Computed values

Task: estimate the MACE-MPA-0 (machine-learned potential) result for SnGeSi2O8 [P3] (+1.6% biaxial strain in the (0001) plane).
Answer: V/N 19 Å³/atom

Q: What does PBE+U give for Mg8GdIn4 [C2/m, #12]?
A: The E_form is -0.1 eV atom⁻¹.

Q: What does PET-OMat-S (machine-learned potential) give for InGaSbAs [R3m, #160]?
A: The E_form is -0.2 eV atom⁻¹.

Task: estimate the MACE-MPA-0 (machine-learned potential) result for theta-TaN [P-6m2, #187] (+2.4% biaxial strain in the (0001) plane) (remark: without LO-TO splitting).
Answer: maximum zone-center phonon frequency (no LO-TO splitting) 402 cm⁻¹